First-principles data

1. BaTe3 (#25): r²SCAN+rVV10 reflectance (450 nm) 28 %, reflectance (550 nm) 23 %, reflectance (633 nm) 29 %, reflectance (650 nm) 32 %
2. Ca3Al2Ge3 (Cmcm): DFT (r2SCAN) reflectance (450 nm) 54 %, reflectance (550 nm) 49 %, reflectance (633 nm) 45 %, reflectance (650 nm) 45 %